DFT results

Calculations on CrAlGe (space group Fdd2) with DFT (PBE) yield a volume per atom of 13.9 Å3/atom.